DFT results

* KF(100) on top of SrCO3(101): r2SCAN+rVV10 with HSE06 band edges band offset VBM(KF) − VBM(SrCO3) -1.67 eV, band offset CBM(KF) − CBM(SrCO3) 0.330 eV
* TiO2(112) [I4_1/amd] on top of BaSrTi2O6(110) [perovskite (100)]: r2SCAN+rVV10 with HSE06 band edges band offset VBM(TiO2) − VBM(BaSrTi2O6) -0.292 eV, band offset CBM(TiO2) − CBM(BaSrTi2O6) -0.00490 eV